Calculated properties

the reaction WCl6* → WCl5* + Cl* on Si-terminated tetragonal WSi2(112) precovered with 18.5 W per nm² (1.24 nm² cell) was studied in rev-vdW-DF2 (remark: this method missed its lab check on clean surfaces' barriers; the layer is metastable; only an estimate, as no saddle converged), where its ETS relative to the gas-phase reactant equals -5.50 eV.
the reaction Al(CH3CH(CH2)CH3)3* → Al(CH3CH(CH2)CH3)2* + CH3CH(CH2)CH3* on Al/Sc-terminated Al3Sc(111) precovered with 6.9 Br per nm² (2.03 nm² cell) was studied in rev-vdW-DF2, where its dTS(Al-C), breaking bond equals 2.33 Å, its ν‡ (magnitude of the imaginary frequency, fixed slab) equals 339 1/cm, its net Bader charge of the adsorbate at the transition state equals 0.13 e and its ZPE correction to Ea,fwd equals 0.01 eV.
The reaction Si-O + NH3 → Si-NH2 + H-O of one molecule with one Si-O bond in Zn2SiO4 in non-crystalline form (one 1.63 Å Si–O bond chosen for a low transition state, attacked Si bonded to 4 O, leaving O bonded to 1 Si and 2 Zn at 112° and 141° to the bond, in the product) was studied in r2SCAN+rVV10 (remark: a learned potential made the glass; other bonds change too; the attacked bond doesn't fully break), where its net Bader charge of the silicon atom under attack equals 3.22 e, its AIM charge on the departing oxygen atom equals -1.46 e, its Bader charge on the N atom of the molecule equals -1.41 e and its Bader effective charge of the H atom that undergoes transfer equals 0.65 e.
The Cr_i defect in ferroelectric LiNbO3 (R3c, No. 161) was studied in HSE06 (remark: this charge state isn't settled), where its shortest Cr–O bond length, q = 0 equals 1.96 Å.
Within r2SCAN, a Zn atom (bonded to 4 O at 2.00 to 2.06 Å) in non-crystalline In-Zn oxide of metal composition In:Zn = 1:3 (defect-free quenched configuration #7) (remark: such values missed their lab check; a learned potential made the glass) is found to have a ⁶⁷Zn quadrupole coupling C_Q (eQV_zz/h) of 33.1 MHz and a η (EFG) of 0.11.
Within r2SCAN, Cl interstitial migration in N1 Ta1 (P-6m2, No. 187) (at the energy minimum Cl displaces one N atom and sits on its lattice site) (remark: not checked against measurements; the small cell strains the interstitial, raising its energy; the small cell strains the saddle, raising its energy; a lower path may have been missed; reaching this path from the most stable site may cost more) is found to have an Em (3D diffusion, without ZPE) of 4.60 eV and a zero-point-corrected energy barrier to three-dimensional migration of 4.58 eV.
Within r2SCAN, the Au_W defect in W (Pm-3n, No. 223) (lowest-energy inequivalent site) (remark: not checked against measurements) is found to have a solution energy of Au relative to bulk Au of 1.31 eV.
An O atom (bonded to 1 In and 3 Zn at 1.98 to 2.18 Å) in non-crystalline In-Zn oxide of metal composition In:Zn = 1:2 (defect-free quenched configuration #3) was studied in r2SCAN (remark: such values missed their lab check; a learned potential made the glass), where its ¹⁷O QCC (C_Q) equals -2.16 MHz and its η (EFG) equals 0.59.